DFT results

MS2 run on A15 niobium stannide (remark: doubtful: the average over energy may be far from the value at the Fermi level itself, and can even change the other way) finished: density of states within about 0.2 eV of the Fermi level = 1.472 states/eV per atom
vdW-DF2 run on orthorhombic Zr2PtPd in Amm2 finished: density of states within about 0.2 eV of the Fermi level = 0.614 states/eV per atom, mean Fermi velocity = 3.376 10⁵ m/s
r2SCAN run on tetragonal Ir2Pt in I4/mmm finished: density of states within about 0.2 eV of the Fermi level = 1.176 states/eV per atom, mean Fermi velocity = 4.964 10⁵ m/s, Drude plasma energy (mean over directions) = 8.189 eV, Drude plasma energy (in the basal plane) = 8.450 eV, Drude plasma energy (along c) = 7.639 eV, resistivity times mean free path, ρλ (mean over directions) = 4.408 10⁻¹⁶ Ω m²
r2SCAN run on MoGeAs in P4/nmm finished: density of states within about 0.2 eV of the Fermi level = 0.741 states/eV per atom, Drude plasma energy (mean over directions) = 3.685 eV, Drude plasma energy (in the basal plane) = 4.008 eV, Drude plasma energy (along c) = 2.932 eV, resistivity times mean free path, ρλ (mean over directions) = 12.85 10⁻¹⁶ Ω m², resistivity times mean free path, ρλ (in the basal plane) = 11.10 10⁻¹⁶ Ω m²
SCAN run on monoclinic Ge4Si3C in Pm, -1.2% biaxial strain parallel to (100) finished: density of states within about 0.2 eV of the Fermi level = 0.108 states/eV per atom
r2SCAN run on MnCu2Al Heusler alloy in Fm-3m finished: density of states within about 0.2 eV of the Fermi level = 0.312 states/eV per atom, mean Fermi velocity = 8.379 10⁵ m/s, spin polarisation near the Fermi level = -10.33 %, largest spin moment on one atom = 3.863 μB [measured: ordered moment 4 μB (Heusler, for Mn)]
PBEsol run on tetragonal ordered ZnZr0.5Ti0.5 in P4mm finished: density of states within about 0.2 eV of the Fermi level = 0.781 states/eV per atom, mean Fermi velocity = 3.077 10⁵ m/s, shear modulus (Hill average) = 48.10 GPa, Young's modulus (Hill average) = 125.5 GPa, elastic constant C11 = 149.6 GPa, elastic constant C12 = 73.50 GPa
optPBE-vdW run on Sn2S3Te in Pm finished: density of states within about 0.2 eV of the Fermi level = 0.215 states/eV per atom